First-principles data

PtAg3 (R-3m) / MACE-MPA-0 (machine-learned potential) / single-crystal elastic constant C44: 25.68 GPa / Hill-averaged Poisson ratio: 0.354 / longitudinal acoustic velocity (polycrystalline average): 3.645 km/s / transverse acoustic velocity vT in polycrystalline form: 1.733 km/s / Debye temperature from elastic constants: 225.3 K